Simulation summary

orthorhombic ZrNiAs [Pnma, No. 62] was studied in r2SCAN, where its average interband ε₂ between 800 and 2500 nm equals 27.
tetragonal Zr4RhCd [P4/mmm, No. 123] was studied in r2SCAN, where its average interband ε₂ between 800 and 2500 nm equals 36.
monoclinic Pd2Pt8Ga [C2/m, No. 12] was studied in r2SCAN, where its average interband ε₂ between 800 and 2500 nm equals 83.
orthorhombic Au2PdAl [Cmcm, No. 63] was studied in r2SCAN, where its average interband ε₂ between 800 and 2500 nm equals 37.
PdIrTe3 [Cmc21] was studied in r2SCAN, where its average interband ε₂ between 800 and 2500 nm equals 30.
monoclinic Y6P5 [C2/m, No. 12] was studied in r2SCAN, where its average interband ε₂ between 800 and 2500 nm equals 9.7.
Within r2SCAN, orthorhombic Ba4Pt3Zn [Pmm2, No. 25] is found to have an average interband ε₂ between 800 and 2500 nm of 15.
tetragonal Pd5TlSb [P4/mmm, No. 123] was studied in r2SCAN, where its average interband ε₂ between 800 and 2500 nm equals 51.